Calculated properties

With PBE, we obtain for NbZrC2 (space group P-6m2, no. 187) a ΔHf of -0.2 eV per atom.
With rev-vdW-DF2, we obtain for VCrAs2Cl2 (space group P-6m2, no. 187) (+1% strain applied along the [11-20] axis) (remark: doubtful) an electronic density of states near the Fermi level (within about 0.4 eV) of 0.559 states/eV per atom, a max. atomic spin moment ms of 0.707 μB and an E(ε) − E(0) of -4.031 meV/atom.
With PBE, we obtain for NbFeO4 (space group Cmmm, no. 65) (remark: not the ground state; doubtful) an electronic density of states near the Fermi level (within about 0.2 eV) of 0.238 states/eV per atom and a spin polarization ratio near the Fermi energy of -27.93 %.
Calculations on RbNa5S6 (space group Amm2) (+3% biaxial strain in the (010) plane, other dimensions held) with WC yield a calculated Eg (direct) of 1.498 eV.